{"formula": "amorphous InGaZnO4 quenched at 3 K/ps", "case": "Ga atom (bonded to 4 O; to 5 O without the defect; 3.13 Å from the defect) at an O vacancy (charge +2; the missing O was bonded to 1 In, 1 Ga and 2 Zn; nearest metals Zn at 1.8 Å, Zn at 1.8 Å, Ga at 2.7 Å, In at 3.0 Å and Zn at 3.0 Å)", "xc": "r2SCAN meta-GGA", "remark": "not checked against measurements; a learned potential made the glass; includes a lasting rearrangement of the glass; without the cell's charged background, about 0.2 eV higher per unit of positive charge; with the core hole its sign may differ", "Ga 1s BE shift (initial state only) vs. mean Ga BE of the defect-free film [eV]": 0.28, "initial-state Ga 1s core-level binding energy shift relative to the same atom in the defect-free structure [eV]": 0.25}